Computed values

At the r2SCAN level, Au3In [Pmmn] (r2SCAN structure, axes a < c < b) shows an areal ballistic conductance for transport normal to the (111) plane of 0.803 ×10¹⁵ S/m².
At the LAK level, Cs7O [P-6m2] (r2SCAN structure) shows an areal ballistic conductance for transport normal to the (0001) plane of 0.0928 ×10¹⁵ S/m², an areal ballistic conductance for transport normal to the (10-10) plane of 0.0967 ×10¹⁵ S/m², an areal ballistic conductance for transport normal to the (11-20) plane of 0.0990 ×10¹⁵ S/m² and an areal ballistic conductance for transport normal to the (10-11) plane of 0.103 ×10¹⁵ S/m².